{"compound": "the second transition state in the aqueous cleavage of the Si-Si bond of Si(SiH3)F2-SiH3 (a cluster model of silicon) by OH⁻", "system": "2 further explicit waters, etchant at 1 mol/L, associative path; at this point: Si-Si breaks", "method": "ωB97M-V/SMD//B3LYP-D4", "Wiberg bond index of the Si–Si bond to the leaving group": 0.15, "intrinsic atomic orbital partial charge on the central silicon atom [e]": 1.58, "IAO atomic charge on the departing Si atom [e]": -0.27}
{"compound": "the first transition state in the aqueous cleavage of the Si-Si bond of SiH(OH)2-SiH3 (a cluster model of silicon) by NH2O⁻", "system": "3 further explicit waters, etchant at 1 mol/L, associative path; at this point: Si-O forms", "method": "ωB97M-V/SMD//B3LYP-D4", "Wiberg bond index of the Si–Si bond to the leaving group": 0.92, "intrinsic atomic orbital partial charge on the central silicon atom [e]": 1.22, "IAO atomic charge on the departing Si atom [e]": 0.30, "Si-O WBO (bond being formed)": 0.16}
{"compound": "the third transition state in the aqueous oxidation of the Si-Si bond of Si(OH)3-SiH(SiH3)2 (a cluster model of silicon) by peracetic acid", "system": "3 further explicit waters, etchant at 1 mol/L, multistep oxidation; at this point: Si-O forms, Si-Si breaks, O-O breaks and H transfer", "method": "ωB97M-V/SMD//B3LYP-D4", "Wiberg bond index of the Si–Si bond to the leaving group": 0.68, "intrinsic atomic orbital partial charge on the central silicon atom [e]": 1.61, "IAO atomic charge on the departing Si atom [e]": -0.03}
{"compound": "the second transition state in the aqueous oxidation of the Si-Si bond of SiF3-SiH2F (a cluster model of silicon) by H2O2", "system": "3 further explicit waters, etchant at 1 mol/L, multistep oxidation; at this point: H transfer", "method": "ωB97M-V/SMD//B3LYP-D4", "Wiberg bond index of the Si–Si bond to the leaving group": 0.87, "intrinsic atomic orbital partial charge on the central silicon atom [e]": 1.59, "IAO atomic charge on the departing Si atom [e]": 0.88}
{"compound": "first transition state in the aqueous oxidation of the Si-Si bond of SiH2F-SiH3 (a cluster model of silicon) by peracetic acid with HF", "system": "3 further explicit waters, etchant at 1 mol/L, its parts already together, multistep oxidation; at this point: Si-O forms and H transfer", "method": "ωB97M-V/SMD//B3LYP-D4", "Wiberg bond index of the Si–Si bond to the leaving group": 0.95, "intrinsic atomic orbital partial charge on the central silicon atom [e]": 0.90, "IAO atomic charge on the departing Si atom [e]": 0.33, "Si-O WBO (bond being formed)": 0.27}
{"compound": "the first transition state in the aqueous oxidation of the Si-Si bond of SiH(SiH3)F-SiH3 (a cluster model of silicon) by H2O2 with HCl", "system": "3 further explicit waters, etchant at 1 mol/L, its parts already together, multistep oxidation; at this point: Si-O forms and H transfer", "method": "ωB97M-V/SMD//B3LYP-D4", "Wiberg bond index of the Si–Si bond to the leaving group": 0.96, "intrinsic atomic orbital partial charge on the central silicon atom [e]": 0.74, "IAO atomic charge on the departing Si atom [e]": 0.34, "Si-O WBO (bond being formed)": 0.32}
{"compound": "first intermediate in the aqueous cleavage of the Si-Si bond of Si(OH)3-Si(GeH3)3 (a cluster model of SiGe) by OH⁻", "system": "3 further explicit waters, etchant at 1 mol/L, associative path; at this point: adduct", "method": "ωB97M-V/SMD//B3LYP-D4", "Wiberg bond index of the Si–Si bond to the leaving group": 0.79, "intrinsic atomic orbital partial charge on the central silicon atom [e]": 1.59, "IAO atomic charge on the departing Si atom [e]": -0.16}
{"compound": "first transition state in the aqueous cleavage of the Si-Si bond of SiH(OH)2-SiH3 (a cluster model of silicon) by HF with H3O⁺", "system": "3 further explicit waters, etchant at 1 mol/L, its parts already together, associative path; at this point: Si-F forms and 2 H transfers", "method": "ωB97M-V/SMD//B3LYP-D4", "Wiberg bond index of the Si–Si bond to the leaving group": 0.92, "intrinsic atomic orbital partial charge on the central silicon atom [e]": 1.25, "IAO atomic charge on the departing Si atom [e]": 0.29, "Si-F WBO (bond being formed)": 0.29}
{"compound": "second transition state in the aqueous oxidation of the Si-Si bond of Si(OH)F-Si on an edge of a ten-atom cage cut from silicon and capped with H, as on a (100) face (a cluster model of silicon) by peracetic acid with HF", "system": "3 further explicit waters, etchant at 1 mol/L, its parts already together, multistep oxidation; at this point: H transfer", "method": "ωB97M-V/SMD//B3LYP-D4", "Wiberg bond index of the Si–Si bond to the leaving group": 0.88, "intrinsic atomic orbital partial charge on the central silicon atom [e]": 1.16, "IAO atomic charge on the departing Si atom [e]": -0.01}
{"compound": "second intermediate in the aqueous oxidation of the Si-Si bond of Si(OH)3-Si(SiH3)2GeH3 (a cluster model of SiGe) by peracetic acid", "system": "3 further explicit waters, etchant at 1 mol/L, multistep oxidation; at this point: adduct", "method": "ωB97M-V/SMD//B3LYP-D4", "Wiberg bond index of the Si–Si bond to the leaving group": 0.81, "intrinsic atomic orbital partial charge on the central silicon atom [e]": 1.55, "IAO atomic charge on the departing Si atom [e]": -0.23}
{"compound": "intermediate in the aqueous cleavage of the Si-Si bond of SiH(SiH3)F-SiH3 (a cluster model of silicon) by OH⁻ with N(CH3)4⁺", "system": "3 further explicit waters, etchant at 1 mol/L, its parts already together, associative path; at this point: adduct", "method": "ωB97M-V/SMD//B3LYP-D4", "Wiberg bond index of the Si–Si bond to the leaving group": 0.96, "intrinsic atomic orbital partial charge on the central silicon atom [e]": 0.72, "IAO atomic charge on the departing Si atom [e]": 0.35, "new-bond Si–O Wiberg index": 0.65}
{"compound": "second transition state in the aqueous cleavage of the Si-Si bond of SiH(OH)-Si on an edge of a ten-atom cage cut from silicon and capped with H, as on a (100) face (a cluster model of silicon) by F⁻ with NH4⁺", "system": "3 further explicit waters, etchant at 1 mol/L, its parts already together, associative path; at this point: Si-Si breaks", "method": "ωB97M-V/SMD//B3LYP-D4", "Wiberg bond index of the Si–Si bond to the leaving group": 0.10, "intrinsic atomic orbital partial charge on the central silicon atom [e]": 1.28, "IAO atomic charge on the departing Si atom [e]": -0.42}